Calculated properties

Formula & Space group & Case & Method & Result & experiment \\
\hline
Al₂CuPt & P3m1, No. 156 & - & PBEsol & density 9.038 g/cm³; mean distance to the nearest neighbour 2.532 Å; lattice constant a 2.838 Å; lattice constant c 8.235 Å; mean distance from the Pt site to its 12 nearest neighbours 2.726 Å & - \\
Heusler Cu₂InY & - & - & PBEsol & density 7.857 g/cm³; mean distance to the nearest neighbour 2.832 Å; lattice constant a 6.539 Å; mean distance from the Cu site to its 8 nearest neighbours 2.832 Å & a = 6.601 Å (MnCu2Al type) \\
NaCl-type lanthanum monosulfide & - & (001) in-plane biaxial strain of +1% & PBEsol & density 5.700 g/cm³; mean distance to the nearest neighbour 2.897 Å; shortest distance from S to its first shell of neighbours 2.897 Å; longest distance from S to its first shell of neighbours 2.932 Å; strain normal to the (001) plane -0.206 % & unstrained LaS (cubic, Fm-3m): density = 5.61 g/cm³ (298 K) \\
BeLiSb & P4/nmm, No. 129 & - & PBEsol & density 4.335 g/cm³; mean distance to the nearest neighbour 2.632 Å; lattice constant a 4.025 Å; lattice constant c 6.514 Å; mean distance from the Sb site to its 4 nearest neighbours 2.528 Å & - \\